| Crystal | Symmetry | Method | Enthalpy of formation [eV per atom] |
|---|---|---|---|
| NSnV$_{3}$ | No. 221 | LAK | -0.46 |